Calculated properties

According to DFT-r2SCAN, the (100) surface of tetragonal CuGdOSe (space group P4/nmm) (d_slab = 3.9 Å) has an electron affinity (EA) of 2.96 eV.
According to DFT-r2SCAN, Ge substituting for As (site 2 of 2) in Nb4AsP3 (space group Pm) (1 in 4) has a ΔE_sub of 1.18 eV.
At the DFT-r2SCAN level, orthorhombic Zn4CdMgO6 (space group Cmmm) shows a V/N of 10.4 Å³/atom.
At the PET-OMAD-S+D3(BJ) (machine-learned potential) level, a sheet of Ta2W2O11 (space group R-3m) (2 layers) shows a cleaving energy of 0.58 J/m².
At the DFT-r2SCAN level, tetragonal ZnRh3Cr2 (space group P4/mmm) shows an enthalpy of formation of -0.20 eV/atom.
According to DFT-HSE06, a neutral N vacancy (next to 3 Nb and 3 V) in Nb3V2C2N3 (space group P3m1) (40-atom cell, from the pure elements) (remark: doubtful: it includes the strain energy of another functional's geometry) has an E_form of 3.19 eV.
At the DFT-PBEsol level, the (11-20) surface of trigonal Ga2Au2ScY (space group P-3m1) (d_slab = 8.8 Å) shows a DOS within ~0.2 eV of E_F of 0.627 states/eV per atom.
According to DFT-HSE06, Bi on the Te site (site 2 of 3) in trigonal Zn2Cd2SeTe3 (space group P3m1) (substituted fraction x = 1/12) (remark: doubtful) has a total magnetization of the cell of 0.000 μB and a largest local magnetic moment (spin contribution) of 0.000 μB.
According to DFT (LDA), the (11-20) surface of rhombohedral Al2Cu3Pt2 (space group R3m) (d_slab = 6.9 Å) (remark: doubtful: it includes the strain energy of another functional's geometry) has a surface energy of 2.06 J/m².
At the DFT-PBEsol level, a neutral Al-on-P antisite (site 4 of 6) in AlB2P3 (space group P3m1) (36-atom cell) shows a DOS within ~0.4 eV of E_F of 0.116 states/eV per atom.
At the DFT-r2SCAN level, tetragonal Rh4Sc4Y5 (space group I4/m) shows an enthalpy of formation of -0.64 eV/atom.
According to DFT-HSE06, the (110) surface of tetragonal CoRh (space group P4mm) (d_slab = 7.4 Å) has a computed E_g of 0.00 eV.
At the RPA@PBEsol level, orthorhombic Ni3Fe2Hf (space group Imm2) (remark: doubtful: it includes the strain energy of another functional's geometry) shows an excess enthalpy over a mechanical mixture of F-43m HfFe5 and F-43m HfNi5 of 32.07 meV/atom.
At the DFT-PBEsol level, YTaN2 (space group R-3m) shows an elastic stiffness constant C13 of 179.9 GPa, an elastic stiffness constant C33 of 431.2 GPa, an elastic stiffness constant C44 of 191.0 GPa, a Poisson's ratio (Voigt–Reuss–Hill average) of 0.254, a polycrystalline longitudinal elastic wave velocity v_l of 6.647 km s⁻¹ and a v_t (polycrystal) of 3.815 km s⁻¹.
According to DFT (LDA), the (010) surface of Pb3Sn2S2Te3 (space group Cm) (6.5 Å film) has an ionization potential of 4.70 eV.
According to optB88-vdW, Te on the Se site (site 1 of 2) in orthorhombic Pb4SSe3 (space group Cmmm) (substituted fraction x = 1/12) (remark: doubtful: it includes the strain energy of another functional's geometry) has a ΔE_sub of 0.47 eV.
According to HSE06+D3(BJ), Sn on the Sb site (site 2 of 5) in triclinic BiSb5S2Te7 (space group P1) (substituted fraction x = 1/10) (remark: doubtful: it includes the strain energy of another functional's geometry) has a ΔE_sub of -0.18 eV.
According to optB86b-vdW, VPdTe4 (space group Cm) has a DOS within ~0.2 eV of E_F of 0.660 states/eV per atom, a spin polarisation near the Fermi level of 34.11 % and a largest local magnetic moment (spin contribution) of 1.089 μB.
According to DFT-r2SCAN, Al on the Pb site in rhombohedral Sc3BPb (space group R-3m) (substituted fraction x = 1/7) has a length of lattice vector a of 6.608 Å, a length of lattice vector c of 8.088 Å, a doped-site bond distance d_avg, averaged over the 12 nearest neighbours of 3.264 Å and a ΔV/V (per-atom volumes) of -0.363 %.
At the PET-MAD-S 1.6 (machine-learned potential) level, a neutral Cu vacancy defect in cubic TiCu3LiTe4 (space group P-43m) (36-atom supercell, referenced to the pure elements) shows an E_form of 0.45 eV.
At the DFT-r2SCAN level, a neutral Cr vacancy defect in rhombohedral Cr6LaS8 (space group R-3) (supercell size: 30 atoms) (remark: doubtful: the run may have ended in a false, metastable or unconverged electronic or spin state) shows a DOS within ~0.4 eV of E_F of 0.231 states/eV per atom, a spin polarisation near the Fermi level of 1.18 %, a total magnetization of the cell of 10 μB and a largest local magnetic moment (spin contribution) of 2.715 μB.
According to AM05, a neutral Sr self-interstitial in trigonal CoRuSrO6 (space group P312) (supercell size: 27 atoms) has a total magnetization of the cell of 2.984 μB and a largest local magnetic moment (spin contribution) of 1.109 μB.
At the DFT-PBEsol level, the (110) surface of Co4Ga3Ge (space group P4/mmm) (10.0 Å film) shows an electron work function of 4.85 eV.
At the r²SCAN+SOC level, tetragonal InPt6W (space group P4/mmm) shows a DOS within ~0.4 eV of E_F of 0.581 states/eV per atom.
According to HISS, a (100) film of Ca2AlF8 (about 13 Å thick (on the ordered crystal's own axes), with Ba for the outermost Ca) (remark: doubtful: the cells may differ in a second way, such as a distortion that only some of them made, so their differences needn't come from the stated change) has a DOS within ~0.2 eV of E_F of 0.485 states/eV per atom.
At the DFT-r2SCAN level, the (100) surface of tetragonal SnIn2Ti5 (space group I4/mmm) (d_slab = 4.1 Å) shows a DOS within ~0.2 eV of E_F of 1.259 states/eV per atom.
At the vdW-DF3-opt2 level, tetragonal ZnRu5Nb4 (space group P4/mmm) shows a DOS within ~0.2 eV of E_F of 1.036 states/eV per atom.
According to HISS+SOC, the (100) surface of orthorhombic Hg2CdSTe2 (space group Imm2) (d_slab = 11.2 Å) has a computed E_g of 1.29 eV.
At the LAK level, a neutral Si vacancy defect (9-fold site) in tetragonal MoHfSi4 (space group P4/mmm) (24-atom supercell, referenced to the pure elements) (remark: doubtful: it includes the strain energy of another functional's geometry) shows an E_form of 1.79 eV.
At the DFT-HSE06 level, Al on the Co site in tetragonal CoSr2O2Cl2 (space group I4/mmm) (substituted fraction x = 1/5) shows a spin polarisation near the Fermi level of -100 %, a total magnetization of the cell of 11 μB and a largest local magnetic moment (spin contribution) of 2.455 μB.
At the DFT (LDA) level, the (100) surface of tetragonal CuNiYSi2 (space group I-4m2) (d_slab = 5.9 Å) shows an electron work function of 4.45 eV.
According to DFT-PBEsol, the (100) surface of orthorhombic CeGaO3 (cerium gallate) (space group Pnma) (d_slab = 8.2 Å) has a DOS within ~0.2 eV of E_F of 1.566 states/eV per atom, a spin polarisation near the Fermi level of 92.37 % and a largest local magnetic moment (spin contribution) of 0.772 μB.